Calculated properties

Si(100)-(2×1), with one H on each dimer atom, reaction Si-H* + BCl3 → Si-Cl* + BHCl2 (ligand's swap with surface hydrogen), 1.18 nm² cell by rev-vdW-DF2//r2SCAN+rVV10 (remark: not checked against measurements) => activation barrier (from the adsorbed state) 0.53 eV, transition-state energy (relative to the separated reactants) 0.24 eV, reverse barrier (from the adsorbed products) 0.58 eV, overall barrier (largest rise from any state to a later one, desorption included) 0.53 eV
H-covered Ge(001)-2×1, reaction SiH3CH3(g) + H* → SiH2CH3* + H2(g) (exchange with a surface group; the two bonds swap partners) at a surface Ge atom, 2.56 nm² cell by r2SCAN+rVV10 (remark: not checked against measurements) => activation barrier (from the adsorbed state) 2.28 eV, transition-state energy (relative to the separated reactants) 2.03 eV, reverse barrier (from the adsorbed products) 2.38 eV, overall barrier (largest rise from any state to a later one, desorption included) 2.28 eV
amorphous Si₂N₂O with 1.7 × 10¹⁴ NH₂/cm², 3.4 × 10¹⁴ OH/cm² and 3.4 × 10¹⁴ NH/cm², etch step (*NH)(*O)SiF2 + HCl(g) → (*NH)SiClF2 + *OH (HCl breaking the Si-O back bond; once the site has reacted with 1 HF), reacting Si with initial Si–F 1.58, 1.60 Å, Si–O 1.62 Å and Si–N 1.68 Å, 1.62 Å bond cleaved, 1.18 nm² supercell by r2SCAN+rVV10 (remark: this method missed its lab check on barriers; a higher saddle may lie on the way; a proton is already shared or passed in the adsorbed state; its edge-sharing tetrahedra may be unusually reactive; one patch of a glass that a learned potential made; one site of one small amorphous model; the saddle covers only a later part of the step; the surface is metastable, as it has a lower form) => activation barrier (from the adsorbed state) 1.97 eV
clean Si₀.₅Ge₀.₅(001)-(2×1), coherently strained to the Si lattice constant (−2.0%), reaction BH3(g) → BH2* + H* (dissociative adsorption; BH2 goes to the Ge atom and H to the Si atom) at the two atoms of one dimer (bare Si and bare Ge), 2.36 nm² simulation cell by RPBE//r2SCAN+rVV10 (remark: r2SCAN+rVV10 missed its lab check on barriers; one random arrangement of the alloy) => activation barrier (from the adsorbed state) 0.14 eV, transition-state energy (relative to the separated reactants) -1.04 eV
α-cristobalite SiO₂(101) with a single-silanol density of 4.9 nm⁻², reaction Y-O-H* + SiH3(NiPr2) → Y-O-SiH3* + HNiPr2 (next cycle's ligand exchange; following O-H* + YCp3 → O-Y(C5H5)2* + CpH and then O-Y(C5H5)2* + H2O → O-Y(C5H5)(OH)* + CpH and then O-Y(C5H5)(OH)* + H2O → O-Y(OH)2* + CpH; the grafted Y is bonded to three O and one OH of the surface), computational cell spanning 1.63 nm^2 by rev-vdW-DF2//r2SCAN+rVV10 (remark: r2SCAN+rVV10 missed its lab check on barriers; a barrierless path may exist; a surface group had already gained or lost an atom, unlike in the equation; the reference surface relaxed to a lower form; the starting fragment isn't quite the equation's) => activation barrier (from the adsorbed state) 0.49 eV, transition-state energy (relative to the separated reactants) -0.22 eV, reverse barrier (from the adsorbed products) 1.03 eV, overall barrier (largest rise from any state to a later one, desorption included) 0.49 eV
GaSb(110) clean surface, reaction As(CH3)3(g) → As(CH3)2* + CH3* (dissociative adsorption; As(CH3)2 goes to the Sb atom and CH3 to the Ga atom) at two bonded surface atoms (bare Ga and bare Sb), 1.58 nm² simulation cell by rev-vdW-DF2//r2SCAN+rVV10 (remark: r2SCAN+rVV10 missed its lab check on barriers; a lower path may exist; one fragment hasn't reached its own site) => activation barrier (from the adsorbed state) 2.06 eV, transition-state energy (relative to the separated reactants) 1.19 eV
hydroxylated anatase TiO2(001), with 4.7 terminal OH per nm², reaction O-H* + TiCp(OMe)3 → O-Ti(C5H5)(OMe)2* + MeOH (first ligand exchange), 1.28 nm² cell by RPBE//r2SCAN+rVV10 (remark: r2SCAN+rVV10 missed its lab check on barriers; a higher saddle may lie on the way; a lower path may exist) => activation barrier (from the adsorbed state) -1.02 eV, transition-state energy (relative to the separated reactants) 0.54 eV, reverse barrier (from the adsorbed products) 0.01 eV, overall barrier (largest rise from any state to a later one, desorption included) 1.55 eV
hydroxylated α-Al₂O₃(0001) with 15.3 bridging OH per nm², reaction O-AlMeCl* + O → O-AlCl(CH2)* + OH (hydrogen abstraction by a radical; following O-H* + AlMe2Cl → O-AlMeCl* + CH4; the grafted Al is bonded to one O and two OH of the surface), computational cell spanning 1.37 nm^2 by RPBE//r2SCAN+rVV10 (remark: not checked against measurements) => activation barrier (from the adsorbed state) 0.18 eV, transition-state energy (relative to the separated reactants) -0.16 eV, reverse barrier (from the adsorbed products) 0.55 eV, overall barrier (largest rise from any state to a later one, desorption included) 0.39 eV
InP(110) at zero adsorbate coverage, etch step CCl4(g) → CCl3 (near the surface, with no covalent bond to it) + Cl (on 1 In) (CCl4 breaking its C-Cl bond), in-plane supercell area: 1.47 nm2 by rev-vdW-DF2//r2SCAN+rVV10 (remark: not checked against measurements) => activation barrier (from the adsorbed state) 0.51 eV, transition-state energy (relative to the separated reactants) 0.10 eV, reverse barrier 0.01 eV, overall barrier (largest rise from any state to a later one) 0.51 eV
RuO₂(110) surface, no adsorbates or surface termination groups, reaction MeOH → OMe* + H* (dissociative adsorption), 1.18 nm² simulation cell by r2SCAN+rVV10 (remark: this method missed its lab check on barriers; r2SCAN+rVV10's magnetism here may be an artefact) => activation barrier (from the adsorbed state) 0.11 eV, transition-state energy (relative to the separated reactants) -1.59 eV, reverse barrier 0.29 eV
glassy InGaZnO₄, reaction Ga-O + CH3OH → Ga-OCH3 + H-O of one molecule with one Ga-O bond, at the bond giving the lowest saddle point located by r2SCAN on r2SCAN+rVV10 geometries (remark: barely checked against measurements; a learned potential made the glass; probably about 0.2 eV too low, to judge by coupled cluster on molecules; the search is unsure in glasses with a metal; the molecule may have easier ways to react; includes the molecule's move from another atom, where it may react more easily) => activation barrier (from the molecule's lowest state beside the bond) 0.21 eV
bare cubic TaN(100), distorted, reaction H2 → H* + H* (dissociative adsorption), 1.54 nm² simulation cell by r2SCAN+rVV10 (remark: this method missed its lab check on barriers; its electronic state is in doubt; other bonds change too; the ideal slab's distortion is peculiar to this cell) => activation barrier (from the adsorbed state) 0.32 eV, transition-state energy (relative to the separated reactants) 0.11 eV, reverse barrier 1.29 eV, overall barrier (largest rise from any state to a later one) 0.32 eV
β-Si₃N₄(101̄0) slab capped with 4.5 NH₂/nm² and 4.5 NH/nm², etch step (*N)2SiF2 + H2O(g) → (*N)SiF2(OH) + *NH (H2O breaking the Si-N back bond; once the site has reacted with 1 HF), lateral cell size: 1.32 nm² by RPBE//r2SCAN+rVV10 (remark: r2SCAN+rVV10 missed its lab check on barriers; a lower path may exist) => activation barrier (from the adsorbed state) 1.99 eV, transition-state energy (relative to the separated reactants) 1.70 eV, reverse barrier 1.54 eV
(1̄11) surface of monoclinic HfO₂, hydroxylated with 2.3 terminal and 2.3 bridging OH per nm², reaction O-H* + SiH(NMe2)3 → O-SiH(NMe2)2* + HNMe2 (first ligand exchange), computational cell spanning 1.31 nm^2 by rev-vdW-DF2//r2SCAN+rVV10 (remark: r2SCAN+rVV10 missed its lab check on barriers; a higher saddle may lie on the way) => activation barrier (from the adsorbed state) 0.48 eV, transition-state energy (relative to the separated reactants) -0.62 eV
bare Pd(111) facet, reaction N2H4 → NH2* + NH2* (dissociative adsorption), 1.05 nm² simulation cell by rev-vdW-DF2//r2SCAN+rVV10 (remark: r2SCAN+rVV10 missed its lab check on barriers; its electronic state is in doubt) => activation barrier (from the adsorbed state) 0.86 eV, transition-state energy (relative to the separated reactants) -0.38 eV, reverse barrier 1.59 eV
Ru(101̄0) + 1.1 F nm⁻² (terrace), etch step *RuF3 + *F → RuF4(g) (the Ru is an adatom, and takes F from the terrace), in-plane supercell area: 0.92 nm2 by RPBE//r2SCAN+rVV10 (remark: not checked against measurements; a higher saddle may lie on the way; its electronic state is in doubt; r2SCAN+rVV10's magnetism here may be an artefact; the initial surface has a lower form) => activation barrier 0.14 eV
bare Al(111) facet, reaction BH3 → BH2* + H* (dissociative adsorption), 1.10 nm² simulation cell by r2SCAN+rVV10 (remark: this method missed its lab check on barriers) => activation barrier (from the adsorbed state) 1.28 eV, transition-state energy (relative to the separated reactants) -0.33 eV, reverse barrier 0.42 eV
InAs(110) clean surface, reaction Zn(CH3)2(g) → ZnCH3* + CH3* (dissociative adsorption; ZnCH3 goes to the As atom and CH3 to the In atom) at two bonded surface atoms (bare In and bare As), 1.57 nm² simulation cell by r2SCAN+rVV10 (remark: this method missed its lab check on barriers) => activation barrier (from the adsorbed state) 0.43 eV, transition-state energy (relative to the separated reactants) -0.41 eV, reverse barrier 0.70 eV, overall barrier (largest rise from any state to a later one) 0.43 eV
otherwise clean Ge(001)-(2×1) surface, reaction Cl* + H* → HCl(g) (recombinative desorption) at facing atoms of two dimer rows (Ge-Cl and Sn-H), 2.56 nm² simulation cell by r2SCAN+rVV10 (remark: this method missed its lab check on barriers) => activation barrier 1.08 eV, reverse barrier (from the adsorbed products) 0.17 eV, overall barrier (largest rise from any state to a later one, desorption included) 1.25 eV
bare GaAs(110), etch step *AsH2 + *AsH → *As + AsH3(g) (AsH3 forming from AsH2 and a neighbouring AsH; once the site has reacted with 3 HF), 1.35 nm² cell by RPBE//r2SCAN+rVV10 (remark: not checked against measurements; a higher saddle may lie on the way; the initial surface may have a lower form; the reference surface relaxed to a lower form; the saddle covers only a later part of the step) => activation barrier 0.95 eV
clean w-ZnO(101̄0), etch step CF3I(g) → CF3 (on 1 O) + I (on 2 Zn) (CF3I breaking its C-I bond), lateral cell size: 1.34 nm² by r2SCAN+rVV10 (remark: not checked against measurements) => activation barrier (from the adsorbed state) 1.55 eV, transition-state energy (relative to the separated reactants) 0.63 eV, reverse barrier 3.72 eV
hydrogen-terminated 4H-SiC(0001̄) with one C-H bond per top-layer C atom, etch step (*Si)3CH + CH3(g) → (*Si)3C• + CH4(g) (CH3• taking H), lateral cell size: 0.98 nm² by r2SCAN+rVV10 (remark: this method missed its lab check on barriers; on the hexagonally stacked one of this polytype's two terraces; semilocal DFT tends to lower or remove radicals' barriers) => activation barrier (from the adsorbed state) 0.29 eV, transition-state energy (relative to the separated reactants) 0.18 eV, reverse barrier (from the adsorbed products) 0.60 eV, overall barrier (largest rise from any state to a later one, desorption included) 0.29 eV
amorphous TiSi2O6, reaction Si-O + H2O → Si-OH + H-O of one molecule with one Si-O bond, at the bond with the lowest transition state found by r2SCAN+rVV10 (remark: barely checked against measurements; a learned potential made the glass; probably about 0.2 eV too low, to judge by coupled cluster on molecules; the search is unsure in glasses with a metal; the attacked bond doesn't fully break; includes the molecule's move from another atom, where it may react more easily) => activation barrier (from the molecule's lowest state beside the bond) 0.96 eV
TiN(100) surface, no adsorbates or surface termination groups, reaction Zr(NMe2)4 → Zr(NMe2)3* + NMe2* (dissociative adsorption), 1.16 nm² simulation cell by rev-vdW-DF2//r2SCAN+rVV10 (remark: r2SCAN+rVV10 missed its lab check on barriers; crowded by its periodic images; its electronic state is in doubt) => activation barrier (from the adsorbed state) 1.10 eV, transition-state energy (relative to the separated reactants) -1.57 eV, reverse barrier 0.61 eV, overall barrier (largest rise from any state to a later one) 1.10 eV